## MgPdF<sub>4</sub> (Cmmm, No. 65), (010) face, film 10.0 angstroms in thickness
PBEsol+DMFT results
largest lasting magnetic moment of any d shell in the paramagnetic regime: 1.891 μB
maximum instantaneous local moment of a d shell: 1.920 μB

## ScInCrF<sub>6</sub> (C2, No. 5), (100) face, film 8.7 angstroms in thickness
PBEsol+DMFT results
largest lasting magnetic moment of any d shell in the paramagnetic regime: 3.921 μB
maximum instantaneous local moment of a d shell: 3.952 μB

## L12 PdCu<sub>3</sub> (Pm-3m, No. 221), Sb substitutional on Pd, on 1 of 8 sublattice sites
PBEsol+DMFT results
largest lasting magnetic moment of any d shell in the paramagnetic regime: 0.000 μB
maximum instantaneous local moment of a d shell: 0.591 μB

## CaNiPt<sub>3</sub>O<sub>8</sub> (R-3m, No. 166), neutral Ni antisite on the Pt site, 26-atom supercell
PBEsol+DMFT results
largest lasting magnetic moment of any d shell in the paramagnetic regime: 1.895 μB
maximum instantaneous local moment of a d shell: 1.923 μB

## CuMn<sub>2</sub>Se<sub>4</sub> (I4<sub>1</sub>/amd, No. 141), Co substitutional on Mn, on 1 of 8 sublattice sites
PBEsol+DMFT results
largest lasting magnetic moment of any d shell in the paramagnetic regime: 3.718 μB
maximum instantaneous local moment of a d shell: 3.873 μB

## TiNi<sub>3</sub>Al<sub>4</sub> (I4/mmm, No. 139), (100) face, film 5.8 angstroms in thickness
PBEsol+DMFT results
largest lasting magnetic moment of any d shell in the paramagnetic regime: 0.797 μB
maximum instantaneous local moment of a d shell: 1.820 μB
quasiparticle mass enhancement: 1.386

## FePd<sub>9</sub>Ag<sub>2</sub> (P4/mmm, No. 123), In substitutional on Ag, on 1 of 4 sublattice sites
PBEsol+DMFT results
largest lasting magnetic moment of any d shell in the paramagnetic regime: 2.873 μB
maximum instantaneous local moment of a d shell: 2.973 μB

## TiCo<sub>2</sub>Ga (Fm-3m, No. 225), Zr substitutional on Ti, on 1 of 8 sublattice sites
PBEsol+DMFT results
largest lasting magnetic moment of any d shell in the paramagnetic regime: 0.362 μB
maximum instantaneous local moment of a d shell: 1.578 μB

## L12 TiCo<sub>3</sub> (Pm-3m, No. 221)
PBEsol+DMFT results
largest lasting magnetic moment of any d shell in the paramagnetic regime: 0.325 μB
maximum instantaneous local moment of a d shell: 1.616 μB

## Sr<sub>2</sub>CoCuP<sub>2</sub> (P-6m2, No. 187), (11-20) face, film 3.9 angstroms in thickness
PBEsol+DMFT results
largest lasting magnetic moment of any d shell in the paramagnetic regime: 1.891 μB
maximum instantaneous local moment of a d shell: 2.002 μB

## MoCl<sub>3</sub>Br (Immm, No. 71)
PBEsol+DMFT results
largest lasting magnetic moment of any d shell in the paramagnetic regime: 0.646 μB
maximum instantaneous local moment of a d shell: 1.788 μB
quasiparticle mass enhancement: 1.468

## Hf<sub>3</sub>FeRh<sub>2</sub> (P4/mmm, No. 123)
PBEsol+DMFT results
largest lasting magnetic moment of any d shell in the paramagnetic regime: 0.619 μB
maximum instantaneous local moment of a d shell: 1.760 μB
quasiparticle mass enhancement: 1.463

## MnAl<sub>3</sub>, thin film exposing the (100) face, approximately 9 Å thick
PBEsol+DMFT results
largest lasting magnetic moment of any d shell in the paramagnetic regime: 2.962 μB
maximum instantaneous local moment of a d shell: 3.213 μB

## barium manganese tetrafluoride (Cmc2<sub>1</sub>, No. 36), (010) face, film 15.1 angstroms in thickness
PBEsol+DMFT results
remark: not the ground state
largest lasting magnetic moment of any d shell in the paramagnetic regime: 4.917 μB
maximum instantaneous local moment of a d shell: 4.925 μB

## NiSeO4 (Cmcm)
PBEsol+DMFT results
largest lasting magnetic moment of any d shell in the paramagnetic regime: 1.870 μB
maximum instantaneous local moment of a d shell: 1.908 μB

## MnNi<sub>5</sub>P (P4/mmm, No. 123), neutral P antisite on the Mn site, 28-atom supercell
PBEsol+DMFT results
largest lasting magnetic moment of any d shell in the paramagnetic regime: 3.792 μB
maximum instantaneous local moment of a d shell: 3.909 μB